First-principles data

Task: estimate the GGA-PBEsol result for the band of the rock of CH3 bonded to Si (mixed with the bend of OH bonded to two Al; the highest in wavenumber of 3 such; 2 modes per cell) at the reacting site before the step O-SiMe3* + Al2Me6 → O-Al2Me5* + SiMe4 (earlier: SiMe3(NMe2) binds at O-H and loses NMe2 as HNMe2) on hydroxyl-covered (0001) face of alpha-Al₂O₃ with 15.3 bridged OH groups/nm² (1.4 nm² cell) (remark: not checked against measurements).
Answer: infrared band strength per cell for out-of-plane polarisation 7.2 km/mol

Task: estimate the r²SCAN+rVV10 result for the band of the Si-C stretch of CH3 bonded to Si (one mode per cell) at the reacting site after the step SiH3CH3(g) → SiH3* + CH3* (at the two atoms of one dimer (bare Si and bare Si)) on otherwise H-covered Si(001)-2×1 (2.4 nm² cell) (remark: not checked against measurements; the product may have lower forms).
Answer: infrared band strength per cell for out-of-plane polarisation 3.9 km/mol

Q: What does GGA-PBEsol give for the band of the Hf-H stretch of HfH bonded to two Cl and two O (one mode per cell) at the reacting site after the step O-HfCl3* + H2 → O-HfHCl2* + HCl (earlier: HfCl4 binds at O-H and loses Cl as HCl) on α-cristobalite SiO2(101) with 4.9 single silanols per nm² (1.6 nm² cell) (remark: not checked against measurements; the product may have lower forms; rough, from few k-points)?
A: The I_IR per cell (in-plane, x + y) is 650 km/mol.

Task: estimate the GGA-PBEsol result for the band of the S-O stretch of O bonded to S (one mode per cell) at the reacting site after the step OH* + MeSO3H → O3SMe* + H2O on hydroxylated m-HfO₂(1̄11) with 2.3 terminal and 2.3 bridging OH groups per nm² (1.3 nm² cell) (remark: not checked against measurements; the product may have lower forms).
Answer: infrared band strength per cell for out-of-plane polarisation 32 km/mol

Q: What does GGA-PBEsol give for the band of the symmetric N-H stretch of weakly hydrogen-bonded NH2 bonded to Si (5 modes per cell) at the reacting site before the step Ru(dmbd)(CO)3 → Ru(dmbd)(CO)2* + CO (dmbd = 2,3-dimethylbutadiene) on β-Si₃N₄(0001) with NH₂ and NH coverages of 6.0 and 6.0 nm⁻² (1.5 nm² cell) (remark: not checked against measurements; rough, from few k-points)?
A: The I_IR per cell (in-plane, x + y) is 1200 km/mol.

Task: estimate the HSE06-D3(BJ) result for the band of the bend of NH bonded to three Al (the lower in wavenumber of 2 such; one mode per cell) at the reacting site after the step O-H* + HfCl4 → O-HfCl3* + HCl on AlN(10-10), with one OH on each top Al and one H on each top N (0.9 nm² cell) (remark: not checked against measurements; this method's intensities are noisy here, and weak ones by twofold or more; the product may have lower forms).
Answer: infrared band strength per cell for out-of-plane polarisation 34 km/mol

Q: What does GGA-PBEsol give for the band of the bend of IrH bonded to 9 Ir (the lower in wavenumber of 2 such; 3 modes per cell) at the reacting site after the step H2 → H* + H* (H2 dissociates at a bond to H) on clean (111) surface of iridium (1.0 nm² cell) (remark: not checked against measurements; the product may have lower forms)?
A: The infrared band strength per cell for out-of-plane polarisation is 0.0 km/mol.

Q: What does rev-vdW-DF2 give for the band of the bend of GeH bonded to three Ge (2 modes per cell) at the reacting site after the step Ge-H* + HfCl4 → Ge-HfCl3* + HCl on H-saturated Ge(100)-2×1 (two H per dimer, one on each Ge) (1.3 nm² cell) (remark: not checked against measurements; the product may have lower forms)?
A: The infrared band strength per cell for out-of-plane polarisation is 0.8 km/mol.